Simulation summary

Calculations on an O atom (bonded to 2 In and 2 Ga at 1.88 to 2.39 Å) in In-Ga-Zn oxide (amorphous, 2:3:1 metal atomic ratio) (sample 8, generated by quenching, no defect introduced) with r²SCAN with semicore states (remark: such values missed their lab check; a learned potential made the glass) yield an electric quadrupole coupling constant C_Q of the O-17 nucleus of 2.92 MHz.
With r2SCAN meta-GGA, we obtain for an O atom (bonded to 2 Ga and 1 Zn; 2.87 Å from the defect) at interstitial H (charge -1; as H on metal; nearest metals Zn at 1.6 Å, Ga at 2.1 Å, Ga at 2.4 Å, Zn at 3.0 Å and Zn at 3.1 Å) in amorphous oxide of Ga and Zn in the atomic ratio 1:1 (remark: such values missed their lab check; a learned potential made the glass; usually not the lowest form at this charge) an electric quadrupole coupling constant C_Q of the O-17 nucleus of 4.51 MHz and a quadrupolar asymmetry of 0.28.
With HSE06 on r²SCAN geometries, we obtain for an O atom (bonded to 1 Ga and 2 Zn; to 1 Ga and 3 Zn without the defect; 2.96 Å from the defect) at an O vacancy holding two H (charge 0; as two H on metals; the missing O was bonded to 2 Ga and 2 Zn; nearest metals Zn at 1.9 Å, Ga at 2.0 Å, Ga at 2.1 Å, Zn at 2.4 Å and Zn at 3.4 Å) in In-Ga-Zn oxide (amorphous, 1:3:2 metal atomic ratio) (remark: such values missed their lab check; a learned potential made the glass) an electric quadrupole coupling constant C_Q of the O-17 nucleus of 3.92 MHz.
Calculations on an O atom (bonded to 3 Ga and 1 Zn; 2.62 Å from the defect) (the higher in coupling of 2 such) at an O vacancy holding two H (charge 0; as two H on metals; the missing O was bonded to 2 Ga and 1 Zn; nearest metals Ga at 1.7 Å, Ga at 1.9 Å, Zn at 2.0 Å, Zn at 3.0 Å and Ga at 3.1 Å) in amorphous oxide of Ga and Zn in the atomic ratio 2:1 with r2SCAN meta-GGA (remark: such values missed their lab check; a learned potential made the glass) yield an electric quadrupole coupling constant C_Q of the O-17 nucleus of 3.39 MHz and a quadrupolar asymmetry of 0.41.
Calculations on an O atom (bonded to 1 In and 3 Zn; 3.56 Å from the defect) at an O vacancy (charge +2; the missing O was bonded to 1 In and 3 Zn; nearest metals Zn at 2.1 Å, Zn at 2.1 Å, In at 2.5 Å, Zn at 2.8 Å and In at 3.3 Å) in amorphous oxide of In and Zn in the atomic ratio 1:3 with r2SCAN meta-GGA (remark: such values missed their lab check; a learned potential made the glass) yield an electric quadrupole coupling constant C_Q of the O-17 nucleus of -1.42 MHz and a quadrupolar asymmetry of 0.13.
Calculations on an O atom (bonded to 2 In and 2 Zn; 2.48 Å from the defect) at interstitial H (charge +1; as a hydroxyl; nearest metals In at 2.5 Å, Ga at 2.5 Å, In at 2.6 Å, In at 2.7 Å and Zn at 2.8 Å) in In-Ga-Zn oxide (amorphous, 3:1:2 metal atomic ratio) with LAK on r²SCAN geometries (remark: such values missed their lab check; a learned potential made the glass) yield an electric quadrupole coupling constant C_Q of the O-17 nucleus of 1.47 MHz.
Calculations on an O atom (bonded to 1 In, 1 Ga and 2 Zn; 2.52 Å from the defect) at interstitial H (charge -1; as H on metal; nearest metals Ga at 1.6 Å, Ga at 1.9 Å, Zn at 3.1 Å, In at 3.1 Å and Ga at 3.4 Å) in In-Ga-Zn oxide (amorphous, 2:1:2 metal atomic ratio) with LAK on r²SCAN geometries (remark: such values missed their lab check; a learned potential made the glass; usually not the lowest form at this charge; includes a lasting rearrangement of the glass) yield an electric quadrupole coupling constant C_Q of the O-17 nucleus of 3.93 MHz.
With r2SCAN meta-GGA, we obtain for an O atom (bonded to 1 In and 3 Zn; 2.92 Å from the defect) at an O vacancy holding two H (charge 0; as two H on metals; the missing O was bonded to 2 In, 1 Ga and 1 Zn; nearest metals Zn at 2.1 Å, In at 2.2 Å, Ga at 2.3 Å, In at 2.4 Å and In at 3.3 Å) in In-Ga-Zn oxide (amorphous, 1:2:1 metal atomic ratio) (remark: such values missed their lab check; a learned potential made the glass) an electric quadrupole coupling constant C_Q of the O-17 nucleus of -1.88 MHz and a quadrupolar asymmetry of 0.88.
With LAK on r²SCAN geometries, we obtain for an O atom (bonded to 4 Zn at 1.93 to 2.02 Å) in amorphous In-Zn oxide (In:Zn = 1:2) (defect-free, quenched sample 3) (remark: such values missed their lab check; a learned potential made the glass) an electric quadrupole coupling constant C_Q of the O-17 nucleus of 1.85 MHz.
Calculations on an O atom (bonded to 1 In and 2 Ga at 1.83 to 2.16 Å) (the lower in coupling of 2 such) in amorphous oxide of In and Ga in the atomic ratio 1:1 (sample 6, generated by quenching, no defect introduced) with r²SCAN with semicore states (remark: such values missed their lab check; a learned potential made the glass) yield an electric quadrupole coupling constant C_Q of the O-17 nucleus of 5.21 MHz.
Calculations on an O atom (bonded to 1 Ga and 2 Zn; 3.92 Å from the defect) at interstitial H (charge +1; as a hydroxyl; nearest metals Ga at 2.3 Å, Zn at 2.3 Å, Ga at 2.6 Å, Ga at 2.7 Å and Ga at 2.8 Å) in amorphous oxide of Ga and Zn in the atomic ratio 5:1 with r2SCAN meta-GGA (remark: such values missed their lab check; a learned potential made the glass; includes a lasting rearrangement of the glass) yield an electric quadrupole coupling constant C_Q of the O-17 nucleus of 5.35 MHz and a quadrupolar asymmetry of 0.34.
Calculations on an O atom (bonded to 3 In and 1 Zn; 3.10 Å from the defect) at an O vacancy (charge 0; the missing O was bonded to 4 In; nearest metals In at 1.8 Å, In at 2.1 Å, In at 2.2 Å, In at 2.8 Å and In at 3.5 Å) in In-Ga-Zn oxide (amorphous, 4:1:1 metal atomic ratio) with HSE06 on r²SCAN geometries (remark: such values missed their lab check; a learned potential made the glass; includes a lasting rearrangement of the glass) yield an electric quadrupole coupling constant C_Q of the O-17 nucleus of -2.81 MHz.
Calculations on an O atom (bonded to 1 Ga and 3 Zn; 3.79 Å from the defect) at an O vacancy holding one H (charge +1; as H on metal; the missing O was bonded to 1 Ga and 3 Zn; nearest metals Ga at 1.8 Å, Zn at 2.1 Å, Zn at 2.6 Å, Zn at 2.8 Å and Ga at 3.2 Å) in amorphous oxide of Ga and Zn in the atomic ratio 1:5 with LAK on r²SCAN geometries (remark: such values missed their lab check; a learned potential made the glass) yield an electric quadrupole coupling constant C_Q of the O-17 nucleus of -2.81 MHz.
With r2SCAN meta-GGA, we obtain for an O atom (bonded to 3 In and 1 Zn; 3.77 Å from the defect) at an O vacancy (charge 0; the missing O was bonded to 3 In and 1 Zn; nearest metals In at 2.0 Å, In at 2.1 Å, In at 2.5 Å, Zn at 2.8 Å and In at 3.0 Å) in amorphous oxide of In and Zn in the atomic ratio 2:1 (remark: such values missed their lab check; a learned potential made the glass; it may ionize in a larger cell) an electric quadrupole coupling constant C_Q of the O-17 nucleus of 2.10 MHz and a quadrupolar asymmetry of 0.78.
Calculations on an O atom (neighbours Ga at 1.97 Å (which has 4 O), In at 2.17 Å (5 O), In at 2.22 Å (6 O), In at 2.24 Å (5 O); 2.65 Å from the defect) at an O vacancy (charge 0; the missing O was bonded to 4 In; nearest metals In at 1.8 Å, In at 1.9 Å, In at 2.4 Å, In at 2.5 Å and Ga at 3.5 Å) in amorphous oxide of In and Ga in the atomic ratio 2:1 with HSE06 on r²SCAN geometries (remark: such values missed their lab check; a learned potential made the glass) yield an electric quadrupole coupling constant C_Q of the O-17 nucleus of 1.68 MHz and a quadrupolar asymmetry of 0.44.
With HSE06 on r²SCAN geometries, we obtain for an O atom (bonded to 3 In and 1 Zn; 2.58 Å from the defect) at an O vacancy with one H 2.5 Å away (charge -1; as H on metal; the missing O was bonded to 3 In; the metals nearest to the vacant site are In at 1.9 Å, In at 2.2 Å, In at 2.4 Å, In at 2.5 Å and Ga at 3.6 Å) in In-Ga-Zn oxide (amorphous, 5:1:6 metal atomic ratio) (remark: such values missed their lab check; a learned potential made the glass; it may ionize in a larger cell; metals trap two of the electrons, and in HSE06 such forms are almost never as stable as charge +1; includes a lasting rearrangement of the glass) an electric quadrupole coupling constant C_Q of the O-17 nucleus of 2.36 MHz.
With r2SCAN meta-GGA, we obtain for an O atom (bonded to 3 In; 3.44 Å from the defect) at an O vacancy holding one H (charge -1; as H on metal; the missing O was bonded to 1 In and 2 Ga; nearest metals Ga at 1.5 Å, In at 1.6 Å, Ga at 2.3 Å, Ga at 3.3 Å and In at 3.4 Å) in amorphous In-Ga oxide (In:Ga = 1:2) (remark: such values missed their lab check; a learned potential made the glass; metals trap two of the electrons, and in HSE06 such forms are almost never as stable as charge +1) an electric quadrupole coupling constant C_Q of the O-17 nucleus of 4.78 MHz and a quadrupolar asymmetry of 0.59.
Calculations on an O atom (bonded to 3 In at 2.08 to 2.11 Å) in amorphous In-Ga-Zn oxide (In:Ga:Zn = 1:1:4) (defect-free, quenched sample 5) with r²SCAN with semicore states (remark: such values missed their lab check; a learned potential made the glass) yield an electric quadrupole coupling constant C_Q of the O-17 nucleus of 3.88 MHz.
With r²SCAN with semicore states, we obtain for an O atom (bonded to 3 Ga at 1.83 to 1.95 Å) in amorphous oxide of In and Ga in the atomic ratio 1:5 (sample 5, generated by quenching, no defect introduced) (remark: such values missed their lab check; a learned potential made the glass) an electric quadrupole coupling constant C_Q of the O-17 nucleus of 4.85 MHz.
Calculations on an O atom (bonded to 2 Ga and 1 Zn; 3.87 Å from the defect) at an O vacancy with one H 4.2 Å away (charge -1; as H on metal; the missing O was bonded to 2 In and 1 Zn; the metals nearest to the vacant site are In at 1.6 Å, In at 1.8 Å, Zn at 2.2 Å, Zn at 2.6 Å and In at 3.4 Å) in low-density a-InGaZnO$_4$ model with ρ = 5.24 g·cm⁻³ with r2SCAN meta-GGA (remark: such values missed their lab check; a learned potential made the glass; metals trap two of the electrons, and in HSE06 such forms are almost never as stable as charge +1; the sign means little, as η is near 1) yield an electric quadrupole coupling constant C_Q of the O-17 nucleus of -3.90 MHz and a quadrupolar asymmetry of 0.95.
Calculations on an O atom (bonded to 3 In; 3.95 Å from the defect) at an O vacancy (charge +2; the missing O was bonded to 4 In; nearest metals In at 2.4 Å, In at 2.4 Å, In at 2.4 Å, In at 2.5 Å and In at 3.1 Å) in amorphous In2O3 with LAK on r²SCAN geometries (remark: such values missed their lab check; a learned potential made the glass) yield an electric quadrupole coupling constant C_Q of the O-17 nucleus of 4.11 MHz.
With HSE06 on r²SCAN geometries, we obtain for an O atom (bonded to 1 In and 3 Zn; 3.15 Å from the defect) at an O vacancy holding one H (charge +1; as H on metal; the missing O was bonded to 4 Zn; nearest metals Zn at 1.9 Å, Zn at 2.0 Å, Zn at 2.0 Å, Zn at 2.6 Å and In at 3.0 Å) in amorphous oxide of In and Zn in the atomic ratio 1:5 (remark: such values missed their lab check; a learned potential made the glass) an electric quadrupole coupling constant C_Q of the O-17 nucleus of 2.47 MHz.
Calculations on an O atom (bonded to 1 In and 3 Zn; 3.89 Å from the defect) at an O vacancy (charge 0; the missing O was bonded to 1 In, 1 Ga and 1 Zn; nearest metals Ga at 1.7 Å, Zn at 1.7 Å, In at 2.2 Å, In at 3.0 Å and Zn at 3.3 Å) in In-Ga-Zn oxide (amorphous, 2:1:3 metal atomic ratio) with r2SCAN meta-GGA (remark: such values missed their lab check; a learned potential made the glass) yield an electric quadrupole coupling constant C_Q of the O-17 nucleus of -2.77 MHz and a quadrupolar asymmetry of 0.82.
With LAK on r²SCAN geometries, we obtain for an O atom (bonded to 3 In and 1 Ga; 3.17 Å from the defect) at an O vacancy (charge +2; the missing O was bonded to 1 In, 1 Ga and 2 Zn; nearest metals In at 2.2 Å, Zn at 2.3 Å, Ga at 2.5 Å, Zn at 2.6 Å and In at 3.6 Å) in In-Ga-Zn oxide (amorphous, 3:2:1 metal atomic ratio) (remark: such values missed their lab check; a learned potential made the glass; includes a lasting rearrangement of the glass) an electric quadrupole coupling constant C_Q of the O-17 nucleus of 2.84 MHz.
With HSE06 on r²SCAN geometries, we obtain for an O atom (bonded to 2 In, 1 Ga and 1 Zn; 4.00 Å from the defect) at an O vacancy with one H 2.2 Å away (charge -1; as H on metal; the missing O was bonded to 1 In and 2 Ga; the metals nearest to the vacant site are Ga at 1.0 Å, Ga at 1.8 Å, In at 2.7 Å, In at 3.0 Å and Zn at 3.4 Å) in In-Ga-Zn oxide (amorphous, 2:1:1 metal atomic ratio) (remark: such values missed their lab check; a learned potential made the glass; metals trap two of the electrons, and in HSE06 such forms are almost never as stable as charge +1) an electric quadrupole coupling constant C_Q of the O-17 nucleus of -1.14 MHz.
Calculations on an O atom (bonded to 4 In; 3.27 Å from the defect) at interstitial H (charge -1; as a hydroxyl; nearest metals Ga at 2.7 Å, Zn at 2.7 Å, In at 2.8 Å, In at 3.0 Å and In at 3.2 Å) in In-Ga-Zn oxide (amorphous, 10:1:1 metal atomic ratio) with HSE06 on r²SCAN geometries (remark: such values missed their lab check; a learned potential made the glass; it may ionize in a larger cell; metals trap two of the electrons, and in HSE06 such forms are almost never as stable as charge +1; includes a lasting rearrangement of the glass) yield an electric quadrupole coupling constant C_Q of the O-17 nucleus of 2.67 MHz.
Calculations on an O atom (bonded to 1 In and 2 Zn; 3.25 Å from the defect) at interstitial H (charge -1; as a hydroxyl; nearest metals Zn at 2.5 Å, Zn at 2.5 Å, In at 2.6 Å, In at 2.9 Å and In at 3.1 Å) in amorphous oxide of In and Zn in the atomic ratio 1:1 with LAK on r²SCAN geometries (remark: such values missed their lab check; a learned potential made the glass; it may ionize in a larger cell; metals trap two of the electrons, and in HSE06 such forms are almost never as stable as charge +1; includes a lasting rearrangement of the glass) yield an electric quadrupole coupling constant C_Q of the O-17 nucleus of 4.80 MHz.
With r²SCAN with semicore states, we obtain for an O atom (bonded to 2 In, 1 Ga and 1 Zn at 1.80 to 2.26 Å) in In-Ga-Zn oxide (amorphous, 3:1:1 metal atomic ratio) (sample 5, generated by quenching, no defect introduced) (remark: such values missed their lab check; a learned potential made the glass) an electric quadrupole coupling constant C_Q of the O-17 nucleus of -2.24 MHz.
Calculations on an O atom (bonded to 2 Ga and 1 Zn; 2.81 Å from the defect) at interstitial H (charge -1; as H on metal; nearest metals Ga at 1.6 Å, Ga at 2.4 Å, Zn at 3.0 Å, Zn at 3.2 Å and Zn at 3.3 Å) in amorphous oxide of Ga and Zn in the atomic ratio 1:2 with HSE06 on r²SCAN geometries (remark: such values missed their lab check; a learned potential made the glass; usually not the lowest form at this charge; includes a lasting rearrangement of the glass) yield an electric quadrupole coupling constant C_Q of the O-17 nucleus of 4.94 MHz.
With r2SCAN meta-GGA, we obtain for an O atom (bonded to 4 In; 3.83 Å from the defect) at an O vacancy holding two H (charge +2; as one H on metal and a hydroxyl; the missing O was bonded to 2 In and 2 Ga; nearest metals Ga at 1.8 Å, In at 2.4 Å, Ga at 2.4 Å, In at 2.4 Å and Ga at 3.4 Å) in amorphous oxide of In and Ga in the atomic ratio 3:1 (remark: such values missed their lab check; a learned potential made the glass) an electric quadrupole coupling constant C_Q of the O-17 nucleus of -2.45 MHz and a quadrupolar asymmetry of 0.22.
Calculations on an O atom (bonded to 3 Ga; 2.85 Å from the defect) at an O vacancy (charge 0; the missing O was bonded to 2 Ga and 1 Zn; nearest metals Zn at 1.3 Å, Ga at 1.5 Å, Ga at 2.9 Å, Ga at 3.2 Å and Ga at 3.3 Å) in In-Ga-Zn oxide (amorphous, 1:4:1 metal atomic ratio) with HSE06 on r²SCAN geometries (remark: such values missed their lab check; a learned potential made the glass) yield an electric quadrupole coupling constant C_Q of the O-17 nucleus of 6.10 MHz.
With r2SCAN meta-GGA, we obtain for an O atom (bonded to 2 Ga; 2.67 Å from the defect) at interstitial H (charge -1; as a hydroxyl; nearest metals Ga at 2.3 Å, Ga at 2.3 Å, Ga at 2.4 Å, Ga at 2.5 Å and Ga at 2.9 Å) in Ga$_2$O$_3$ in the amorphous state (remark: such values missed their lab check; a learned potential made the glass; metals trap two of the electrons; includes a lasting rearrangement of the glass) an electric quadrupole coupling constant C_Q of the O-17 nucleus of -5.54 MHz and a quadrupolar asymmetry of 0.77.